Relaxed structures from a DFT study of a regular Si-O bond near the interface of SiO2 on Si0.5Ge0.5(001) strained to Si

They can include metastable forms and reference structures, such as a clean host or a free molecule. Learned potentials proposed many of the starting structures, and made any amorphous part.

A reaction's end (Ge44H8O70Si89), relaxed in HSE06:
211
Lattice="10.8886 0 0 0 10.8886 0 0.5626 0.159 30.5215" pbc="T T T"
O 2.874 8.147 0.151
O 8.379 2.664 0.27
Si 4.405 4.151 0.638
Si 1.703 7.074 0.599
Si 3.943 9.308 0.64
Si 1.328 1.216 0.711
Si 7.286 1.536 0.77
Si 7.513 7.34 0.779
Si 9.15 9.097 0.755
Si 9.45 3.773 0.855
Si 2.812 5.393 1.881
Si 8.318 5.487 2.012
Ge 0.146 8.222 1.971
Ge 5.63 8.22 1.953
Si 2.811 10.857 2.015
Ge 5.721 2.791 2.053
Si 8.284 10.813 2.12
Ge 0.118 2.619 2.176
Ge 4.212 6.761 3.316
Ge 4.217 1.38 3.361
Si 1.542 4.076 3.396
Ge 9.719 6.786 3.436
Si 1.494 9.54 3.442
Si 7.022 4.153 3.478
Si 6.886 9.548 3.487
Ge 9.625 1.258 3.561
Si 2.883 8.17 4.749
Si 2.893 2.762 4.791
Ge 5.56 5.429 4.837
Si 8.312 8.19 4.795
Si 8.326 2.761 4.854
Ge 0.18 5.388 4.851
Ge 0.148 10.803 4.933
Ge 5.536 10.894 4.869
Ge 1.553 1.38 6.225
Ge 6.968 1.391 6.245
Si 4.196 4.08 6.239
Ge 1.576 6.81 6.216
Ge 6.98 6.822 6.223
Si 4.16 9.508 6.218
Si 9.668 4.063 6.255
Si 9.612 9.481 6.274
Si 2.875 5.419 7.643
Si 8.307 5.404 7.614
Ge 0.154 8.166 7.637
Ge 5.582 8.213 7.631
Si 2.846 10.851 7.622
Si 8.294 10.864 7.642
Ge 0.163 2.742 7.663
Ge 5.59 2.771 7.653
Ge 4.185 1.357 9.01
Ge 9.653 6.765 9.026
Si 1.518 9.527 9.037
Si 6.954 9.55 9.049
Ge 9.637 1.349 9.061
Si 1.551 4.082 9.052
Si 6.991 4.095 9.052
Ge 4.208 6.81 9.057
Si 2.892 2.747 10.437
Ge 11.038 5.387 10.45
Si 2.856 8.212 10.444
Si 8.305 8.171 10.385
Ge 5.557 10.894 10.443
Si 8.307 2.758 10.464
Ge 5.61 5.418 10.461
Ge 11.035 10.845 10.463
Ge 1.568 1.361 11.844
Ge 1.544 6.786 11.842
Si 9.608 9.483 11.797
Si 4.168 9.576 11.846
Ge 6.915 1.409 11.869
Si 4.225 4.075 11.854
Si 9.662 4.072 11.873
Ge 7.009 6.819 11.857
Si 8.234 10.805 13.146
Ge 11.073 2.735 13.247
Si 2.918 5.416 13.242
Ge 10.965 8.131 13.205
Ge 5.581 8.245 13.183
Si 8.342 5.421 13.273
Si 2.871 10.894 13.314
Ge 5.558 2.802 13.366
Ge 9.61 1.254 14.479
Si 1.598 4.08 14.635
Ge 4.267 6.853 14.618
Si 1.47 9.456 14.554
Si 6.931 9.538 14.63
Si 7.016 4.161 14.728
Ge 9.641 6.787 14.743
Ge 4.177 1.395 14.819
Si 10.931 10.728 15.845
Si 8.374 2.667 15.93
Si 2.817 8.181 15.965
Ge 11.134 5.396 16.064
Ge 5.817 5.721 16.118
Si 8.245 8.227 16.057
Ge 5.645 10.872 16.133
Si 3.014 2.998 16.208
O 1.047 0.885 16.6
Si 10.066 3.628 17.209
Si 4.223 4.606 17.346
Si 4.006 9.624 17.338
Si 9.417 9.752 17.32
Si 7.318 1.173 17.382
Si 1.828 6.59 17.378
Si 0.783 2.028 17.712
O 2.278 2.669 17.69
Ge 6.925 7.207 17.776
O 3.062 5.644 17.895
H 3.108 10.676 17.864
O 8.418 10.942 17.877
H 9.612 4.038 18.549
O 5.001 3.972 18.627
O 9.982 8.948 18.637
O 6.804 2.023 18.676
O 1.1 7.203 18.708
Si 5.326 8.588 18.923
O 11.208 1.272 19.066
Si 6.309 3.397 19.368
O 7.524 4.478 19.422
Si 10.611 7.671 19.407
O 9.583 6.417 19.466
Si 7.997 6.028 19.651
O 5.934 9.877 19.755
O 4.879 7.503 20.08
O 2.903 9.432 20.148
H 2.328 8.665 20.201
H 2.383 10.168 20.485
Si 10.896 1.307 20.642
O 5.836 3.064 20.86
O 11.042 8.194 20.884
O 9.314 1.251 21.01
O 0.661 2.654 21.2
O 7.761 6.314 21.245
O 4.592 0.773 21.336
Si 5.627 10.423 21.251
O 0.658 10.825 21.256
O 3.254 2.983 21.526
Si 4.705 2.337 21.744
Si 4.639 7.681 21.677
O 7.009 0.116 21.835
O 1.613 5.002 21.923
Si 10.867 9.471 21.862
O 3.108 7.267 22.009
Si 8.565 0.304 22.103
Si 1.789 3.384 22.086
O 5.057 9.184 22.127
O 9.288 9.742 22.057
O 5.567 6.669 22.527
Si 7.063 6.102 22.695
Si 2.369 6.098 22.841
O 7.021 4.543 23.152
O 5.215 2.542 23.267
O 0.703 9.187 23.26
O 8.761 0.941 23.564
O 1.525 2.857 23.585
O 3.481 5.25 23.645
O 1.375 6.752 23.923
O 7.802 6.944 23.866
Si 6.221 3.496 24.103
H 1.983 3.257 24.328
Si 0.684 8.106 24.456
O 7.216 2.545 24.943
O 10.072 7.751 24.853
Si 8.108 1.2 25.01
O 5.359 4.353 25.172
Si 3.941 5.109 25.174
Si 8.62 7.213 25.233
O 7.209 10.798 25.44
O 1.439 8.716 25.724
O 2.768 4.197 25.831
O 4.066 6.56 25.851
O 9.337 1.446 26.028
O 8.748 5.811 26.045
O 7.956 8.357 26.174
O 5.446 8.828 26.222
Si 6.891 9.551 26.431
H 2.888 10.651 26.445
O 0.787 2.672 26.678
Si 4.559 7.66 26.929
Si 2.182 9.467 26.944
Si 2.059 3.554 27.132
Si 10.179 2.228 27.152
O 9.391 3.607 27.502
Si 8.999 5.184 27.515
O 3.26 8.397 27.554
O 3.154 2.621 27.857
O 5.323 4.161 27.933
O 6.919 10.172 27.933
O 5.432 6.842 28.031
O 1.093 9.938 28.047
O 1.643 4.763 28.104
O 10.214 6.027 28.21
O 5.409 1.462 28.278
O 7.631 5.357 28.349
O 10.366 1.171 28.371
Si 4.602 2.835 28.537
Si 6.047 5.457 28.608
Si 6.178 0.233 29.012
Si 0.607 5.526 29.073
Si 11.034 10.752 29.073
O 9.929 9.74 29.699
O 1.434 6.709 29.797
O 5.116 10.22 29.84
H 7.774 7.258 29.874
O 7.267 0.911 29.985
O 4.44 3.151 30.116
O 10.924 4.473 30.142
H 2.495 2.267 30.249
O 5.774 5.393 30.21
O 0.978 0.323 30.373

A reaction's end (Ge44H8O70Si89), relaxed in HSE06:
211
Lattice="10.8886 0 0 0 10.8886 0 0.5626 0.159 30.5215" pbc="T T T"
O 2.88 8.141 0.153
O 8.38 2.661 0.27
Si 4.417 4.15 0.626
Si 1.71 7.067 0.602
Si 3.947 9.302 0.644
Si 1.338 1.208 0.709
Si 7.289 1.532 0.773
Si 7.523 7.338 0.777
Si 9.159 9.1 0.752
Si 9.455 3.768 0.853
Si 2.821 5.386 1.879
Si 8.324 5.482 2.013
Ge 0.15 8.217 1.973
Ge 5.636 8.211 1.954
Si 2.813 10.848 2.022
Ge 5.722 2.788 2.053
Si 8.285 10.808 2.123
Ge 0.117 2.604 2.175
Ge 4.216 6.752 3.32
Ge 4.219 1.375 3.365
Si 1.547 4.064 3.393
Ge 9.722 6.781 3.44
Si 1.495 9.531 3.45
Si 7.025 4.147 3.481
Si 6.889 9.54 3.492
Ge 9.625 1.25 3.568
Si 2.893 2.752 4.797
Ge 5.562 5.419 4.844
Si 2.884 8.158 4.756
Si 8.312 8.182 4.803
Si 8.325 2.752 4.86
Ge 0.183 5.377 4.853
Ge 0.146 10.792 4.942
Ge 5.536 10.886 4.875
Ge 1.552 1.37 6.232
Si 4.196 4.07 6.247
Ge 1.576 6.797 6.224
Ge 6.98 6.813 6.231
Si 4.158 9.498 6.225
Ge 6.966 1.382 6.254
Si 9.668 4.054 6.26
Si 9.61 9.471 6.287
Si 8.306 5.394 7.623
Ge 0.152 8.151 7.648
Ge 5.579 8.203 7.64
Si 2.841 10.837 7.632
Ge 0.16 2.731 7.672
Ge 5.586 2.759 7.666
Si 2.873 5.405 7.655
Si 8.287 10.855 7.654
Ge 4.179 1.341 9.021
Ge 9.654 6.746 9.04
Ge 9.631 1.341 9.075
Si 1.549 4.065 9.065
Si 6.988 4.087 9.064
Ge 4.204 6.801 9.068
Si 1.509 9.517 9.052
Si 6.948 9.539 9.063
Si 8.307 8.161 10.392
Si 2.881 2.721 10.453
Si 8.304 2.751 10.481
Ge 5.606 5.41 10.475
Ge 11.037 5.365 10.469
Si 2.847 8.2 10.458
Ge 11.021 10.832 10.482
Ge 5.543 10.877 10.461
Si 9.597 9.467 11.824
Ge 1.552 1.339 11.872
Ge 6.908 1.398 11.877
Si 4.215 4.057 11.855
Si 9.663 4.052 11.903
Ge 1.534 6.776 11.859
Ge 7.013 6.815 11.863
Si 4.148 9.563 11.871
Si 2.908 5.393 13.244
Ge 10.958 8.117 13.235
Ge 5.583 8.238 13.191
Si 8.208 10.786 13.165
Ge 11.062 2.705 13.295
Si 8.351 5.429 13.285
Ge 5.548 2.788 13.367
Si 2.833 10.861 13.352
Ge 9.585 1.205 14.521
Ge 4.29 6.812 14.598
Si 1.461 9.398 14.63
Si 1.587 4.08 14.661
Si 7.023 4.15 14.706
Si 6.894 9.543 14.666
Ge 4.142 1.394 14.811
Ge 9.639 6.785 14.789
Si 8.359 2.67 15.93
Si 10.887 10.677 15.932
Si 2.845 8.062 15.986
Ge 11.15 5.398 16.11
Ge 5.834 5.691 16.099
Si 8.237 8.258 16.088
Si 3.013 2.996 16.217
Ge 5.585 10.895 16.158
O 1.039 0.872 16.584
Si 10.057 3.616 17.212
Si 4.243 4.599 17.34
H 0.483 8.76 17.263
Si 3.97 9.578 17.332
Si 7.239 1.24 17.381
Si 1.787 6.574 17.528
Si 9.288 9.783 17.484
Si 0.776 2.014 17.699
O 2.272 2.652 17.693
Ge 6.915 7.185 17.761
O 8.328 0.14 17.903
O 3.099 5.624 17.889
O 0.642 8.018 17.869
H 3.012 10.509 17.99
H 9.612 4.008 18.561
O 6.762 2.072 18.694
O 5.01 4.026 18.654
Si 5.33 8.573 18.886
O 9.637 9.032 18.897
O 11.198 1.241 19.041
O 1.183 6.482 19.186
Si 10.636 7.736 19.324
Si 6.319 3.458 19.387
O 7.551 4.516 19.424
O 9.582 6.479 19.421
Si 8.018 6.072 19.639
O 5.941 9.864 19.715
H 1.438 5.827 19.847
O 4.761 7.561 20.057
Si 10.949 1.313 20.628
O 11.204 8.275 20.754
O 5.859 3.145 20.888
O 9.374 1.253 21.03
O 0.698 2.708 21.109
O 7.782 6.349 21.239
Si 5.69 10.43 21.212
O 4.693 0.806 21.283
O 0.764 10.888 21.271
O 3.279 2.964 21.541
Si 4.748 2.355 21.74
Si 4.621 7.708 21.666
O 1.696 5.047 21.791
Si 11.007 9.494 21.795
O 7.097 10.915 21.803
Si 1.809 3.415 22.028
O 3.098 7.332 22.047
O 9.422 9.731 22.05
Si 8.648 0.261 22.096
O 5.011 9.228 22.069
O 5.568 6.693 22.479
Si 7.065 6.126 22.676
Si 2.374 6.117 22.818
O 7.023 4.568 23.137
O 0.821 9.15 23.2
O 5.247 2.533 23.268
O 1.452 2.98 23.534
O 8.774 0.903 23.565
O 3.475 5.251 23.619
O 1.326 6.692 23.89
O 7.763 6.967 23.87
Si 6.244 3.508 24.092
H 1.937 3.328 24.286
Si 0.689 8.09 24.402
O 10.05 7.806 24.757
O 7.254 2.564 24.921
Si 8.122 1.201 25
O 5.363 4.359 25.151
Si 3.945 5.115 25.151
Si 8.627 7.243 25.207
O 7.202 10.819 25.45
O 1.427 8.656 25.703
O 2.773 4.207 25.815
O 4.074 6.571 25.816
O 9.35 1.448 26.019
O 8.797 5.845 26.022
O 7.976 8.379 26.169
O 5.459 8.829 26.215
Si 6.898 9.56 26.431
H 2.852 10.627 26.383
O 0.798 2.674 26.661
Si 4.561 7.661 26.91
Si 2.162 9.444 26.907
Si 10.19 2.236 27.14
Si 2.068 3.559 27.118
O 9.406 3.623 27.478
Si 9.017 5.202 27.491
O 3.258 8.397 27.527
O 3.166 2.625 27.84
O 5.341 4.152 27.917
O 6.923 10.166 27.938
O 5.42 6.833 28.015
O 1.075 9.925 28.01
O 1.647 4.76 28.097
O 10.225 6.033 28.211
O 5.411 1.455 28.274
O 7.637 5.376 28.308
O 10.378 1.181 28.362
Si 4.611 2.832 28.525
Si 6.056 5.455 28.589
Si 6.18 0.23 29.015
Si 0.614 5.521 29.072
Si 11.046 10.754 29.053
O 9.94 9.753 29.7
O 1.444 6.701 29.798
O 5.119 10.218 29.845
H 7.789 7.256 29.871
O 7.268 0.91 29.986
O 4.449 3.154 30.103
O 10.928 4.467 30.138
O 5.792 5.385 30.193
O 1.019 0.319 30.335
H 2.517 2.279 30.273
